| formula | space group | case | functional | remark | isotropic component of the ¹⁷⁷Hf hyperfine tensor [MHz] | ¹⁷⁷Hf anisotropic hyperfine parameter b (A∥ = a + 2b) [MHz] |
|---|---|---|---|---|---|---|
| monoclinic hafnia | P2$_{1}$/c | Os substitutional on Hf (OsHf), charge +1, spin 3/2, about C1 symmetry, nucleus: Hf with 7 O at 2.04 to 2.21 Å, 3.19 Å from the atom with the most spin | DD-PBE0 on HSE06 geometries | hardly checked against measurements for such a metal; the isotropic part lacks core polarization | 10.6 | 0.71 |